| crystal | space group | method | bulk modulus [GPa] |
|---|---|---|---|
| MgZn2Cd3S2Se4 | Cm, monoclinic | PET-OMAD-S (machine-learned potential) | 56 |